Computed values

hexagonal plutonium trichloride (PuCl₃) in P6₃/mmc by SevenNet-l3i5 (machine-learned potential) (remark: doubtful: the cell is unstable against strain in DFT) => elastic constant C11 25.36 GPa, elastic constant C12 66.99 GPa, elastic constant C13 28.16 GPa, elastic constant C33 130.8 GPa, elastic constant C44 11.53 GPa
MnFe3 in P63/mmc by r²SCAN (remark: doubtful) => elastic constant C11 -12.33 GPa, elastic constant C12 343.4 GPa, elastic constant C13 85.17 GPa, elastic constant C33 278.8 GPa, elastic constant C44 19.91 GPa
Ba2SrRuS6 in R-3 by MACE-MPA-0 (machine-learned potential) => elastic constant C11 76.24 GPa, elastic constant C12 50.73 GPa, elastic constant C13 28.33 GPa, elastic constant C33 52.12 GPa, elastic constant C44 8.11 GPa
hexagonal lead(II) telluride (PbTe) in P6₃/mmc, initial structure: wurtzite by PET-MAD-S 1.6 (machine-learned potential) => elastic constant C11 36.54 GPa, elastic constant C12 45.72 GPa, elastic constant C13 2.49 GPa, elastic constant C33 85.68 GPa, elastic constant C44 5.88 GPa, energy relative to the NiAs type structure 120.4 meV/atom
cubic TaRuAgAl in F4̄3m by MACE-MPA-0 (machine-learned potential) => elastic constant C11 171.4 GPa, elastic constant C12 194.2 GPa, elastic constant C44 56.65 GPa
trigonal hafnium tungstate (HfW₂O₈) in P3̄m1 by PET-OMAD-S+D3(BJ) (machine-learned potential) => elastic constant C11 100.8 GPa, elastic constant C12 90.80 GPa, elastic constant C13 27.91 GPa, elastic constant C33 24.44 GPa, elastic constant C44 3.47 GPa
cubic Sb₄SiSe₈ in F4̄3m by SevenNet-0 (machine-learned potential) => elastic constant C11 23.10 GPa, elastic constant C12 27.10 GPa, elastic constant C44 1.18 GPa
tetragonal Zr₄NbGa₃ in I4/mmm by MACE-MPA-0 (machine-learned potential) => elastic constant C11 164.7 GPa, elastic constant C12 82.96 GPa, elastic constant C13 120.8 GPa, elastic constant C33 162.6 GPa, elastic constant C44 60.80 GPa